Simulation summary

Tersoff (force field) gives hexagonal-diamond germanium (-3% biaxial strain in the (0001) plane, other dimensions held) a ΔE vs. the undeformed cell of 26.78 meV atom⁻¹ and an average in-plane stress (tensile positive) of -6.740 GPa.
GGA-PBE predicts that monoclinic Sc$_{2}$In$_{2}$AlGaN$_{6}$ (space group Pm, No. 6) (+0.5% biaxial strain in the (010) plane) has a ΔE vs. the undeformed cell of 0.639 meV atom⁻¹ and an average in-plane stress (tensile positive) of 2.007 GPa.
GFN1-xTB (tight binding) predicts that monoclinic In$_{6}$GaAlN$_{8}$ (space group Pm, No. 6) (-1.5% biaxial strain in the (001) plane) has a ΔE vs. the undeformed cell of 3.442 meV atom⁻¹ and an average in-plane stress (tensile positive) of -2.205 GPa.
GGA-PBEsol predicts that monoclinic Sr$_{6}$Ru$_{2}$ZnO$_{12}$ (space group C2/m, No. 12) (+2.4% biaxial strain in the (001) plane) has a ΔE vs. the undeformed cell of 9.444 meV atom⁻¹ and an average in-plane stress (tensile positive) of 4.593 GPa.